{"formula": "OsAl", "sg": "Pm-3m", "case": "free-standing (110) nanofilm (thickness 0.64 nm), number of atomic layers N = 3", "xc": "r2SCAN", "relaxed interlayer spacing (layers 1 and 2 from the top) [Å]": 2.099, "relaxed interlayer spacing (layers 2 and 3 from the top) [Å]": 2.099}
{"formula": "CoSi", "sg": "P2₁3", "case": "free-standing (100) nanofilm (thickness 1.75 nm), 32-atomic-layer slab, both surfaces Co/Si-terminated and cut 0.87 Å above the next Co/Si layer, ordered N adlayer on the top surface at 5.2 atoms/nm²", "xc": "r2SCAN", "remark": "magnetic here, unlike the bulk, perhaps spuriously", "relaxed interlayer spacing (layers 1 and 2 from the top, negative as they have swapped) [Å]": -0.096, "relaxed interlayer spacing (layers 2 and 3 from the top) [Å]": 0.760, "relaxed interlayer spacing (layers 3 and 4 from the top) [Å]": 0.168}
{"formula": "OsSi", "sg": "Pm-3m", "case": "free-standing 0.83 nm thick (110) film, 4 atomic layers", "xc": "r2SCAN", "relaxed interlayer spacing (layers 1 and 2 from the top) [Å]": 2.061, "relaxed interlayer spacing (layers 2 and 3 from the top) [Å]": 2.061, "relaxed interlayer spacing (layers 3 and 4 from the top) [Å]": 2.061}